DFT results

optB88-vdW on rev-vdW-DF2 geometries predicts that an ordered monolayer of the alkyne C6H10 (R-C≡CH → RCC* + ½ H2, R = butyl) on pristine Pt(111) (molecular coverage 5 nm⁻², 1 per periodic cell) (remark: not checked against measurements) has a per-molecule reaction energy ΔEr (from the uncoated surface and gaseous reactant, ΔEr < 0 favorable) of -1.48 eV.
PBE0-D3(BJ)/SMD//B3LYP-D4 gives the aqueous cleavage of the Si-O bond of SiF-O at a corner of the prism Si6O9, on the edge between its two triangles, whose other corners bear H (a cluster model of SiO2) by acid hydrolysis with H3O⁺ (explicit solvation by 3 further H2O, 1 mol dm⁻³ etchant, by an associative mechanism) (remark: this method missed its lab check; a structure keeps a stray imaginary mode; probably too high, as the hydronium must stay beside the bond) a ΔG(isolated reactants → Si–O cleavage TS4) at 25 °C of 110.6 kJ mol⁻¹.
LC-ωPBE-D3(BJ)/SMD//B3LYP-D4 predicts that Al–As oxidation by H2O2(aq) in AlAs modeled as the AlCl2(H2O)-AsH2 cluster (with 3 extra water molecules treated explicitly, 1 mol L⁻¹ etchant, oxidation via a multistep mechanism) (remark: this method missed its lab check; includes the metal's uptake of water; the metal may hold too few waters) has a ΔG(separated reactants → Int3, 25 °C) with the bond unbroken and a new metal-bound group other than H₂O of -44.1 kJ mol⁻¹, a Gibbs energy of the fourth transition state relative to the separated reactants (As-O forms, Al-As breaks and O-O breaks, 25 °C) of 55.1 kJ/mol and a product-complex free energy at 25 °C, referenced to the free reactants of -396.6 kJ mol⁻¹.
r²SCAN+rVV10 gives the N2O adsorption complex on clean Cu(100) (molecular adsorption, coverage 0.99 nm⁻²) (remark: at best metastable, as a reacted form is lower in r2SCAN+rVV10) a slab deformation energy of 0.36 eV, a ΔE_def of the adsorbate of 3.40 eV, an interaction energy of the deformed adsorbate and surface of -4.28 eV, a change in nonlocal dispersion energy on adsorption of -0.25 eV, a change in zero-point energy upon adsorption of -0.02 eV and a highest harmonic vibrational frequency of the adsorbate of 1300 1/cm.